First-principles data

[PBEsol] Ga2InAuLa, (100) thin film, film thickness ca. 9 Å, Miller indices {100} in the underlying tetragonal lattice, Al substitution at the outermost Ga positions: computed VBM–CBM gap = 0.00 eV